DFT results

formula, space group, functional, result
La2InGa, Fm-3m, r2SCAN, average net Bader charge per La atom 1.20 e; average net Bader charge per In atom -1.22 e; average net Bader charge per Ga atom -1.18 e
copper trifluoride (CuF3), P6322, r2SCAN, average net Bader charge per Cu atom 1.78 e; average net Bader charge per F atom -0.59 e
ZrTaO4, P21/c, r2SCAN, average net Bader charge per Zr atom 2.56 e; average net Bader charge per Ta atom 2.78 e; average net Bader charge per O atom -1.34 e
La2YbPdPt2Sn3, Amm2, r2SCAN, average net Bader charge per La atom 1.50 e; average net Bader charge per Yb atom 1.46 e; average net Bader charge per Pd atom -0.99 e; average net Bader charge per Pt atom -1.57 e; average net Bader charge per Sn atom -0.11 e
CsAuUS3, Cmcm, r2SCAN+rVV10, average net Bader charge per Cs atom 0.82 e; average net Bader charge per Au atom -0.01 e; average net Bader charge per U atom 2.08 e; average net Bader charge per S atom -0.96 e
Ir3Ge7-type trimolybdenum heptaantimonide, -, r2SCAN, average net Bader charge per Mo atom 0.32 e; average net Bader charge per Sb atom -0.14 e
RbNaTl4, P6/mmm, r2SCAN, average net Bader charge per Rb atom 0.74 e; average net Bader charge per Na atom 0.81 e; average net Bader charge per Tl atom -0.39 e
ScCo4Sb2, P42/mnm, r2SCAN, average net Bader charge per Sc atom 1.55 e; average net Bader charge per Co atom -0.05 e; average net Bader charge per Sb atom -0.67 e
CaZrBi, P4/nmm, r2SCAN+rVV10, average net Bader charge per Ca atom 1.34 e; average net Bader charge per Zr atom 0.49 e; average net Bader charge per Bi atom -1.83 e
Sr2Pd4SnGe3, P-4m2, r2SCAN, average net Bader charge per Sr atom 1.42 e; average net Bader charge per Pd atom -0.73 e; average net Bader charge per Sn atom 0.28 e; average net Bader charge per Ge atom -0.07 e
La6PdGe2, P-62m, r2SCAN, average net Bader charge per La atom 0.96 e; average net Bader charge per Pd atom -1.96 e; average net Bader charge per Ge atom -1.89 e
Ti4Nb3Bi, P4/mmm, r2SCAN, average net Bader charge per Ti atom 0.78 e; average net Bader charge per Nb atom -0.62 e; average net Bader charge per Bi atom -1.26 e
Ag2PdSn, F-43m, r2SCAN, average net Bader charge per Ag atom -0.02 e; average net Bader charge per Pd atom -0.43 e; average net Bader charge per Sn atom 0.46 e
Na5AuO2Se, P4/mmm, r2SCAN, average net Bader charge per Na atom 0.85 e; average net Bader charge per Au atom 0.04 e; average net Bader charge per O atom -1.31 e; average net Bader charge per Se atom -1.64 e
Sr3Sc2HfAs6, C2/m, r2SCAN+rVV10, average net Bader charge per Sr atom 1.39 e; average net Bader charge per Sc atom 1.68 e; average net Bader charge per Hf atom 1.86 e; average net Bader charge per As atom -1.56 e
CeNF, P4/nmm, r2SCAN, average net Bader charge per Ce atom 2.21 e; average net Bader charge per N atom -1.40 e; average net Bader charge per F atom -0.81 e
PdPtBi6, R-3, r2SCAN+rVV10, average net Bader charge per Pd atom -0.54 e; average net Bader charge per Pt atom -0.91 e; average net Bader charge per Bi atom 0.24 e
AgBi3Te5, C2/m, r2SCAN+rVV10, average net Bader charge per Ag atom 0.22 e; average net Bader charge per Bi atom 0.77 e; average net Bader charge per Te atom -0.51 e
Ca3AuSn3Ge2, P-62m, r2SCAN, average net Bader charge per Ca atom 1.39 e; average net Bader charge per Au atom -1.10 e; average net Bader charge per Sn atom -0.19 e; average net Bader charge per Ge atom -1.24 e
Cs2CaPu3O12, P-1, r2SCAN+U, average net Bader charge per Cs atom 0.93 e; average net Bader charge per Ca atom 1.65 e; average net Bader charge per Pu atom 2.77 e; average net Bader charge per O atom -0.99 e
Ho2Zn(SO4)2(TeO3)2, P-1, r2SCAN, average net Bader charge per Ho atom 2.32 e; average net Bader charge per Zn atom 1.41 e; average net Bader charge per Te atom 2.41 e; average net Bader charge per S atom 4.10 e; average net Bader charge per O atom -1.36 e
SnP2, Pa-3, r2SCAN, average net Bader charge per Sn atom 1.15 e; average net Bader charge per P atom -0.57 e
Pd8AuGa2, Immm, r2SCAN, average net Bader charge per Pd atom -0.15 e; average net Bader charge per Au atom -0.20 e; average net Bader charge per Ga atom 0.70 e
Hf8C2O, C2/m, r2SCAN, average net Bader charge per Hf atom 0.77 e; average net Bader charge per C atom -2.31 e; average net Bader charge per O atom -1.52 e
C16H10AgClN4O6, P-1, r2SCAN+rVV10, average net Bader charge per Ag atom 0.71 e; average net Bader charge per C atom 0.28 e; average net Bader charge per O atom -1.10 e; average net Bader charge per N atom -1.03 e; average net Bader charge per H atom 0.22 e; average net Bader charge per Cl atom 3.32 e
Ca2AuGa3, Cm, r2SCAN, average net Bader charge per Ca atom 1.38 e; average net Bader charge per Au atom -1.38 e; average net Bader charge per Ga atom -0.46 e
SrHfF6, P21/c, r2SCAN, average net Bader charge per Sr atom 1.77 e; average net Bader charge per Hf atom 2.92 e; average net Bader charge per F atom -0.78 e
La2MnIr4Si3, P-4m2, r2SCAN, average net Bader charge per La atom 1.61 e; average net Bader charge per Mn atom 0.74 e; average net Bader charge per Ir atom -1.56 e; average net Bader charge per Si atom 0.76 e
C12H8N6O2S2, P-1, r2SCAN+rVV10, average net Bader charge per C atom 0.24 e; average net Bader charge per H atom 0.18 e; average net Bader charge per O atom -0.50 e; average net Bader charge per N atom -1.06 e; average net Bader charge per S atom 1.48 e
ScFe2, Fd-3m, r2SCAN, average net Bader charge per Sc atom 1.42 e; average net Bader charge per Fe atom -0.71 e
Ba3GeO4, Pmn21, r2SCAN, average net Bader charge per Ba atom 1.52 e; average net Bader charge per Ge atom 1.08 e; average net Bader charge per O atom -1.41 e
HfPt7Ge2, I4/mmm, r2SCAN, average net Bader charge per Hf atom 2.03 e; average net Bader charge per Pt atom -0.52 e; average net Bader charge per Ge atom 0.81 e